| crystal | case | theory | remark | result |
|---|---|---|---|---|
| pristine W(110) | reaction SiH2(NEt2)2 → SiH(NEt2)2* + H* (SiH2(NEt2)2 = bis(diethylamino)silane), 10 Pa gas pressure, 1.13 nm² cell | transition-state theory on optB88-vdW//r2SCAN+rVV10 | r2SCAN+rVV10 missed its lab check on sticking probabilities; assumes that the H is carried off; crowded by its periodic images | log10 of the net rate per site in s⁻¹ at 150 °C, for this reaction in the absence of competing ones 4.3; log10 of the net rate per site in s⁻¹ at 250 °C, for this reaction in the absence of competing ones 4.2; log10 of the net rate per site in s⁻¹ at 350 °C, for this reaction in the absence of competing ones 4.2; log10 of the net rate per site in s⁻¹ at 450 °C, for this reaction in the absence of competing ones 4.2 |
| amorphous SiO2 with 4.1 OH per nm² | reaction O-[C3H9Si]* + HfCp(NMe2)3 → O-Hf(C5H5)(NMe2)2* + [C3H9Si]NMe2 (HfCp(NMe2)3 = (cyclopentadienyl)tris(dimethylamido)hafnium) at a full inhibitor layer of (dimethylamino)trimethylsilane (bound by SiMe3(NMe2) + H* → SiC3H9* + C2H7N; 2.8 per nm²), 1.45 nm² cell, gas at 10 Pa | transition-state theory on r2SCAN+rVV10 | not checked against measurements; an unconfirmed saddle; one patch of a glass that a learned potential made; the slab has a lower form; with estimated vibrations | log10 of the net rate per site in s⁻¹ at 150 °C, for this reaction in the absence of competing ones -31.3; log10 of the net rate per site in s⁻¹ at 250 °C, for this reaction in the absence of competing ones -26.3; log10 of the net rate per site in s⁻¹ at 350 °C, for this reaction in the absence of competing ones -22.9 |
| pristine Ru(0001) | reaction Ta(NtBu)(NMe2)3 → Ta(NtBu)(NMe2)2* + NMe2* (Ta(NtBu)(NMe2)3 = (tert-butylimido)tris(dimethylamido)tantalum) at a full inhibitor layer of aniline (bound by aniline → C6H6N* + ½ H2; 1.9 per nm²), 10 Pa gas pressure, 1.57 nm² cell | transition-state theory on rev-vdW-DF2//r2SCAN+rVV10 | not checked against measurements; from a constrained structure, not a true saddle; the product can fall back, so it assumes a further step that takes 1 s; with estimated vibrations | log10 of the net rate per site in s⁻¹ at 150 °C, for this reaction in the absence of competing ones -12.3; log10 of the net rate per site in s⁻¹ at 250 °C, for this reaction in the absence of competing ones -12.2; log10 of the net rate per site in s⁻¹ at 350 °C, for this reaction in the absence of competing ones -13.2 |
| amorphous Si3N4 surface with 4.3 NH2 nm⁻² and 4.3 NH nm⁻² | reaction [C4H10O3Si]H* + HfCp(NMe2)3 → [C4H10O3Si]Hf(C5H5)(NMe2)2* + HNMe2 (HfCp(NMe2)3 = (cyclopentadienyl)tris(dimethylamido)hafnium) at a full inhibitor layer of butyltrihydroxysilane (bound by Si(nBu)(OH)3 + NH2* → SiC4H11O3* + NH3; 3.4 per nm²), 10 Pa gas pressure, 1.16 nm² cell | transition-state theory on r2SCAN+rVV10 | not checked against measurements; an unconfirmed saddle; its edge-sharing tetrahedra may be unusually reactive; one patch of a glass that a learned potential made; the separated products may be too high; the slab has a lower form; with estimated vibrations | log10 of the net rate per site in s⁻¹ at 150 °C, for this reaction in the absence of competing ones -6.1; log10 of the net rate per site in s⁻¹ at 250 °C, for this reaction in the absence of competing ones -6.1; log10 of the net rate per site in s⁻¹ at 350 °C, for this reaction in the absence of competing ones -6.1 |
| amorphous Al2O3 surface with an OH density of 7.2 nm⁻² | reaction O-H* + MoCl5 → O-MoCl4* + HCl at a full inhibitor layer of HCOOH (bound by HCOOH + OH* → CHO2* + H2O; 4.5 per nm²), less one molecule per cell,, 10 Pa gas pressure, 1.11 nm² cell | transition-state theory on r2SCAN+rVV10 | not checked against measurements; one patch of a glass that a learned potential made; the slab has a lower form; with estimated vibrations | log10 of the net rate per site in s⁻¹ at 250 °C, for this reaction in the absence of competing ones -6.8; log10 of the net rate per site in s⁻¹ at 400 °C, for this reaction in the absence of competing ones -4.4; log10 of the net rate per site in s⁻¹ at 550 °C, for this reaction in the absence of competing ones -3.7 |
| amorphous HfO2 with 6.7 OH per nm² | reaction [C5H7O2]* + Hf(MeCp)2Me(OMe) → Me* + [C5H7O2]Hf(MeCp)2(OMe)* (Hf(MeCp)2Me(OMe) = methoxo(methyl)bis(methylcyclopentadienyl)hafnium) at a full inhibitor layer of acetylacetone (enol) (bound by Hacac + OH* → C5H7O2* + H2O; 3.3 per nm²), less one molecule per cell,, 1.19 nm² cell, gas at 10 Pa | transition-state theory on rev-vdW-DF2//r2SCAN+rVV10 | not checked against measurements; a product has no bond to the surface, and might desorb; one patch of a glass that a learned potential made; the product can fall back, so it assumes a further step that takes 1 s; with estimated vibrations | log10 of the net rate per site in s⁻¹ at 150 °C, for this reaction in the absence of competing ones -25.6; log10 of the net rate per site in s⁻¹ at 250 °C, for this reaction in the absence of competing ones -22.3; log10 of the net rate per site in s⁻¹ at 350 °C, for this reaction in the absence of competing ones -21.4 |
| pristine Mo(110) | reaction Ru(tmm)(CO)3 → C7H5O3Ru* + H* (by C-H scission; Ru(tmm)(CO)3 = tricarbonyl(trimethylenemethane)ruthenium) at a full inhibitor layer of 3-hexyne (bound by hexyne → C6H9* + ½ H2; 3.3 per nm²), 10 Pa gas pressure, 1.54 nm² cell | transition-state theory on r2SCAN+rVV10 | not checked against measurements; assumes that the H is carried off; with estimated vibrations | log10 of the net rate per site in s⁻¹ at 150 °C, for this reaction in the absence of competing ones -21.9; log10 of the net rate per site in s⁻¹ at 250 °C, for this reaction in the absence of competing ones -18.3; log10 of the net rate per site in s⁻¹ at 350 °C, for this reaction in the absence of competing ones -15.8 |
| clean TiN(100) | reaction [C5H7O2]* + TiCl4 → Cl* + [C5H7O2]TiCl3* at a full inhibitor layer of acetylacetone (enol) (bound by Hacac → C5H7O2* + ½ H2; 3.4 per nm²), 10 Pa gas pressure, 1.78 nm² cell | transition-state theory on rev-vdW-DF2//r2SCAN+rVV10 | not checked against measurements; from a constrained structure, not a true saddle; in the adsorbed product the ligand only bridges to the surface; other bonds change too; the adsorbed precursor is ionized, so this holds only at about one per cell; the product can fall back, so it assumes a further step that takes 1 s; the top may be a constrained point on the way into the layer; with estimated vibrations | log10 of the net rate per site in s⁻¹ at 150 °C, for this reaction in the absence of competing ones -15.4; log10 of the net rate per site in s⁻¹ at 250 °C, for this reaction in the absence of competing ones -13.0; log10 of the net rate per site in s⁻¹ at 350 °C, for this reaction in the absence of competing ones -12.9 |
| pristine Cu(111) | reaction AlCl3 → AlCl2* + Cl*, 10 Pa gas pressure, 0.88 nm² cell | transition-state theory on optB88-vdW//r2SCAN+rVV10 | r2SCAN+rVV10 missed its lab check on sticking probabilities; the product can fall back, so it assumes a further step that takes 1 s | log10 of the net rate per site in s⁻¹ at 150 °C, for this reaction in the absence of competing ones -1.8; log10 of the net rate per site in s⁻¹ at 250 °C, for this reaction in the absence of competing ones -2.0; log10 of the net rate per site in s⁻¹ at 350 °C, for this reaction in the absence of competing ones -3.4; log10 of the net rate per site in s⁻¹ at 450 °C, for this reaction in the absence of competing ones -4.5 |